Simulation summary

| Compound | Space group | Case | Method | Remark | Result |
|---|---|---|---|---|---|
| InAl₂Bi₃ | P3m1 | - | BLYP+D3 | doubtful | elastic constant C13 19.71 GPa; elastic constant C33 77.60 GPa; elastic constant C44 17.77 GPa |
| GaAl2BN4 | P3m1 | at 6 GPa | GGA-PBEsol | - | change in volume -2.582 % |